Calculated properties

With DFT (r2SCAN), we obtain for Pd substituting for Cu in Ni₂CuZn₅ [#139] (1/4 substitution) a lattice constant a of 5.299 Å, a lattice constant c of 7.103 Å, a mean distance from the doped site to its 12 nearest neighbours of 2.641 Å and a change in volume per atom of 0.965 %.